We ran HSE06 on MgCd3S3Se (space group Cm) and found that its computed maximum bandgap in the neighbourhood of the Fermi energy is 2.296 eV and its computed E_gap (HOMO-LUMO) is 2.296 eV.
We ran DSH on double perovskite Cs2NaSbCl6 and found that its computed maximum bandgap in the neighbourhood of the Fermi energy is 5.379 eV and its computed E_gap (HOMO-LUMO) is 5.379 eV.
We ran LDA on Ga4Al4As7Sb (space group Cm) and found that its computed maximum bandgap in the neighbourhood of the Fermi energy is 0.470 eV and its computed E_gap (HOMO-LUMO) is 0.470 eV.
When Co_Al (next to 3 C) in Al6C3N2 (space group R-3m) (1 out of 18) is calculated with B3LYP (remark: doubtful), the computed maximum bandgap in the neighbourhood of the Fermi energy is 0.592 eV and the net spin magnetization integrated over the cell is 2 Bohr magnetons.